DFT results

Crystal & Symmetry & System & Functional & Remark & Result & experiment \\
\hline
thallium carbonate & C2/m & (001) slab, 6.4 Å thick & DFT-r2SCAN & - & average distance from each atom to its closest neighbor 1.747 angstrom; film thickness t from the outermost nuclear positions 4.012 angstrom; closest atom–atom distance 1.260 angstrom & - \\
SrBi$_{2}$O$_{6}$ & P6$_{3}$/mcm & - & HISS & - & theoretical band-gap energy 3.24 eV & SrBi2O6 (P-31m): optical gap 2.0 eV (diffuse reflectance) \\
Ag$_{3}$Al$_{2}$GaS$_{6}$ & P31m & - & DFT-HSE06 & - & G$_{H}$ 31.05 GPa; VRH-averaged elastic modulus E 82.41 GPa; mixing enthalpy with respect to P3m1 AgAlS$_{2}$ and P3m1 AgGaS$_{2}$ 1.094 meV/atom; Voigt-Reuss-Hill Poisson ratio ν$_{VRH}$ 0.327; v$_{L}$ (polycrystal) 5.028 km/s; S-wave velocity of the polycrystalline material 2.550 km/s & - \\
MgPtPd$_{2}$ & P4/mmm & zinc-for-palladium substitution (Zn$_{\mathrm{Pd}}$), site fraction 1/16 & DFT-HSE06 & - & density of electronic states g(E) within roughly 0.4 eV on either side of the Fermi level 0.539 states/eV per atom & - \\
Ru$_{7}$Rh$_{2}$Ni & P3m1 & - & DFT-HSE06 & - & density of electronic states g(E) within roughly 0.4 eV on either side of the Fermi level 0.715 states/eV per atom & - \\
KRhF6 & R-3m & (11-20) surface, 11.3 Å film & DFT-PBEsol & - & density of electronic states g(E) within roughly 0.2 eV on either side of the Fermi level 0.900 states/eV per atom; near-E$_{F}$ spin polarization -100 %; maximum local spin moment 0.941 μ_B & - \\
CdSn$_{4}$Te$_{5}$ & I4/m & (100) slab, 19.7 Å thick & DFT-HSE06 & doubtful: it includes the strain energy of another functional's geometry & surface energy per unit area 0.20 J/m² & - \\
Ga$_{3}$Al$_{2}$N$_{2}$P$_{3}$ & Cm & - & PET-OMAD-S (machine-learned potential) & - & Debye temperature (elastic) 498.4 K & - \\